DFT results

The Mn-Ge pair (Mn_Ga–Ge_Ga) in wurtzite GaN (charge +1, spin 2, about C1 symmetry, nucleus: N with 1 Mn at 1.92 Å and 3 Ga at 1.97 Å, 1.92 Å from the atom with the most spin) was studied in PBEsol on HSE06 geometries, where its isotropic part of the nitrogen-14 hyperfine tensor equals -2.10 MHz, its dipolar hyperfine coupling T of ¹⁴N (A∥ = A_iso + 2T) equals -1.16 MHz, its C_Q(¹⁴N) equals 0.71 MHz and its net spin within the atom's Voronoi cell equals -0.007 electrons. atomic H adsorbed on Si-terminated CoSi2(111) precovered with 2.7 (Cp) per nm² (1.49 nm² cell) was studied in RPBE//rev-vdW-DF2 (remark: the same calculation in rev-vdW-DF2 missed its lab check on clean surfaces; the search may have missed a lower arrangement of the layer), where its energy of formation from H2(g) equals -0.24 eV. Within DFT-PBEsol, wurtzite GaN with Ca on 16.7% of the cation sites and Zr on 16.7% of the cation sites ((0001) film at -2% biaxial strain, one quasi-random Ga32Ca8Zr8N48 cell) (remark: the same calculation in r2SCAN+rVV10 missed its lab check) is found to have a high-frequency dielectric constant perpendicular to the c axis of 6.48 and an ion-clamped dielectric constant parallel to c of 6.66. Within RPBE on rescaled r2SCAN geometries, a free-standing 1.05 nm thick (0001) film of VSi2 [P6222] (5 atomic layers) is found to have a DOS at E_F of 0.576 states/(eV atom).